[r²SCAN] CaSnTe2 (P4/mmm, #123), -4.5% (001) biaxial strain, out-of-plane dimension fixed: ΔE vs. the undeformed cell = 57.15 meV atom⁻¹, ⟨σ_∥⟩ (tension positive) = -7.057 GPa